Computed values

Crystal; Space group; System; Method; Result
Si2CN4; Aea2; Ag on C's site; r2SCAN; "Bader charge of the Ag atom in charge state +1 0.75 e; Bader charge of the Ag atom in charge state -1 0.63 e; Bader charge of the Ag atom in charge state -3 0.38 e"
t-ZrO2; -; Ag-for-Zr substitution; r2SCAN; Bader charge of the Ag atom in charge state +1 1.30 e